{"compound": "Br5 Cl1 Ta2 Zn1", "space_group": "Cm", "method": "rev-vdW-DF2", "formation energy referenced to the C2/m phases of Ta2ZnBr6 and Ta2ZnCl6 [meV per atom]": 12.28}